Mg2TiO4 (Imma, no. 74), at 16 GPa / HSE12 / calculated band gap 5.76 eV
C5H12O4 (I-4), at 6 GPa / DSH / calculated band gap 9.31 eV